Calculated properties

At the HSE06+D3 level, a two-dimensional (2D) nanosheet of MgMoF6 [C2/m] (N = 2 layers) shows a maximum local spin moment of 1.745 μ_B. At the DFT-r2SCAN level, the (010) surface of LaCrS3 [Pnma] (5.7 Å film) shows a maximum local spin moment of 2.831 μ_B. According to DFT-r2SCAN, a neutral vacancy on the Sb sublattice (site 2 of 2) in B4PAsSb2 [R3m] (32-atom supercell) (remark: doubtful) has a maximum local spin moment of 0.377 μ_B. According to DFT-HSE06, the (100) AgNiO2 surface [C2/m] (10.4 Å slab) has a maximum local spin moment of 0.895 μ_B. At the HISS level, ThCrS3 [Pnma] (remark: not the ground state) shows a maximum local spin moment of 3.433 μ_B. In the lab, NdP (Fm-3m) shows an ordered moment of 1.8 μB (cubic, for Nd, 4.2 K). According to mBEEF, NaCl-type NdP (remark: doubtful: the cell isn't fully relaxed) has a maximum local spin moment of 2.804 μ_B. According to PBEsol+U+SOC, Cs2CdNiF6 [Fm-3m] (remark: not the ground state) has a maximum local spin moment of 1.857 μ_B and a max. abs. orbital moment on a single atom of 0.204 μ_B. At the r2SCAN+rVV10 level, Ca2CrNbO6 [P21/c] (remark: not the ground state) shows a maximum local spin moment of 2.495 μ_B. At the BEEF-vdW level, NiB4O7 [Cmcm] shows a maximum local spin moment of 1.627 μ_B. At the DFT-PBEsol level, neutral antisite vanadium on the Y sublattice in scheelite-type YVO4 [I4_1/a] (24-atom supercell) (remark: doubtful: differences from other cells or methods may come from unequal k-meshes, smearings or other settings) shows a maximum local spin moment of 1.402 μ_B. According to DFT-PBEsol, Rb2CuCl2Br2 [Cmce] has a maximum local spin moment of 0.477 μ_B. At the PBE0 level, CoTeO3 [Pnma] (remark: not the ground state) shows a maximum local spin moment of 2.710 μ_B. At the HISS level, a neutral vacancy on the Ti sublattice (site 3 of 3) in HfTi3VN5 [Cm] (30-atom supercell) shows a maximum local spin moment of 1.903 μ_B. At the HSEsol level, a neutral vacancy on the O sublattice in Sr3LaFe4O12 [Im-3m] (40-atom supercell) shows a maximum local spin moment of 3.918 μ_B. According to HISS, a slab model of the (10-10) surface of AgTl2VCl6 (~12 Å thick, indexed on the ordered crystal's axes, outermost Cl replaced by Br) has a maximum local spin moment of 1.834 μ_B. According to r2SCAN+rVV10, PbMn2I6 [C2/m] has a maximum local spin moment of 4.646 μ_B.